Computed values

DFT-r2SCAN run on silver copper tungsten telluride (AgCuWTe4) (#23) finished: shear elastic modulus = 11 GPa, Young's modulus (Y) = 28 GPa
r2SCAN+U run on barium monoferrite (BaFe2O4) (#36) finished: shear elastic modulus = 32 GPa, Young's modulus (Y) = 85 GPa
DFT-r2SCAN run on cesium sodium iron fluoride (Cs2NaFeF6) (#225) finished: shear elastic modulus = 22 GPa, Young's modulus (Y) = 55 GPa
DFT-PBEsol run on titanium niobium oxide (TiNb4O5) (#123) finished: shear elastic modulus = 156 GPa, Young's modulus (Y) = 389 GPa
DFT-r2SCAN run on gallium borate (GaBO3) (#4) finished: shear elastic modulus = 72 GPa, Young's modulus (Y) = 171 GPa
DFT-r2SCAN run on Sc3InO6 (Pcca) finished: shear elastic modulus = 78 GPa, Young's modulus (Y) = 205 GPa
r2SCAN+rVV10 run on ordered SiTe0.5S1.5 (#17) finished: shear elastic modulus = 22 GPa, Young's modulus (Y) = 52 GPa
DFT-r2SCAN run on ScHS (#198) finished: shear elastic modulus = 43 GPa, Young's modulus (Y) = 107 GPa
DFT-r2SCAN run on YSi9O2 (#164) finished: shear elastic modulus = 66 GPa, Young's modulus (Y) = 165 GPa
DFT-r2SCAN run on zinc hafnium tantalum nitride (Zn3HfTaN5) (#4) finished: shear elastic modulus = 57 GPa, Young's modulus (Y) = 153 GPa
r2SCAN+U run on thulium molybdenum oxide (Tm2Mo2O7) (#36) finished: shear elastic modulus = 43 GPa, Young's modulus (Y) = 116 GPa
r2SCAN+rVV10 run on yttrium technetium silicide (YTc2Si2) (#139) finished: shear elastic modulus = 35 GPa, Young's modulus (Y) = 98 GPa